DFT results

compound & space group & theory & remark & energy of mixing from Pb2HfTiO6 and Pb2NbTiO6 in the Pmm2 structure [meV/atom] \\
\hline
Pb₄HfNbTi₂O₁₂ & Amm2 & PBE & doubtful: it includes the strain energy of another functional's geometry & 13.11 \\